Simulation summary

We ran r²SCAN+rVV10 on the monoclinic AsTeSe(51-2) surface [C2/m, monoclinic] (terminated by As (out of AsTeSe), with TeSe (out of AsTeSe) and AsTeSe beneath) and found that its specific surface energy is 0.27 J m-2.
We ran r²SCAN with HSE06 band edges on Al on Mg's site in MgTa2O6 [P42/mnm] (in the growth that favours it most) (remark: further charges may be stable) and found that its energy of formation for net charge +1 with the electron chemical potential at the VBM is -3.40 eV and its energy of formation for net charge 0 with the electron chemical potential at the VBM is 0.42 eV.